Simulation summary

At the LDA level, Ga3SbAs2 (space group #156) shows a volume per atom of 24.3 Å^3/atom.
At the HSE06@PBE level, W2SSe3 (space group #10) (ε_biax = +2% in the (001) plane) shows a calculated band gap E_g of 1.20 eV.